transition-state theory on rev-vdW-DF2//r²SCAN+rVV10 predicts that the reaction O-H* + MoO2Cl2 → O-MoO2Cl* + HCl at a full inhibitor layer of tris(dimethylamino)(methyl)silane (bound by SiMe(NMe2)3 + H* → SiC5H15N2* + C2H7N; 1.4 per nm²) on amorphous SiO2 with 4.1×10¹⁴ OH/cm² (supercell area 1.45 nm², p_gas = 10 Pa) (remark: not checked against measurements; one patch of a glass that a learned potential made; the slab has a lower form; with estimated vibrations) has an Arrhenius activation energy at 400 °C, relative to the adsorbed state of 0.68 eV, a log10 of the rate constant from the adsorbed state in s⁻¹ at 400 °C of 8.2, a decadic logarithm of the reverse reaction rate constant, k in s⁻¹, at 400 °C of 12.4 and a log10 of the reaction probability per impingement at T = 400 °C of -6.7.